First-principles data

| Formula | Case | Functional | Remark | Harmonic wavenumber [cm^-1] |
|---|---|---|---|---|
| low-cristobalite SiO2(101) (single-silanol coverage: 4.9 nm⁻²) | band of the bend of OH bonded to Al and Si (one mode per cell) at the reacting site before the step Al-O-H* + Hf(NMe2)4 → Al-O-Hf(NMe2)3* + HNMe2 (earlier: AlMe3 monomer binds at O-H and loses Me as CH4, then H2O replaces the grafted group's Me with OH, releasing CH4 (twice)), in-plane cell area of 1.6 nm² | PBEsol | such values missed their lab check in r2SCAN+rVV10 | 1165 |